Crystal, Case, Functional, Highest harmonic wavenumber [cm-1]
[Cu(C2H3O2)2]⁻(aq), "linear, singlet, ligand bound by 2 carboxyl O; ligand, in any protonation state: acetate", B3LYP-D4/C-PCM with no outer waters, 3160
[Ca(C4H4O6)(H2O)5] in water, "dodecahedral, singlet, ligand bound by 2 alcohol OH and 1 carboxyl O, protonated at coordinated alcohol O ×2; ligand, in any protonation state: L-tartrate", B3LYP-D4/C-PCM with no outer waters, 3852
aqueous species Ru(C2H8N2)(H2O)4³⁺, "octahedral, doublet, ligand bound by 2 amine N; ligand, in any protonation state: ethylenediamine", B3LYP-D4/C-PCM with no outer waters, 3791
[In(H3SiO4)(H2O)5]2+ (solvent: water), "octahedral, singlet, ligand bound by 1 O, protonated at O ×3; ligand, in any protonation state: silicate", B3LYP-D4/C-PCM with no outer waters, 3808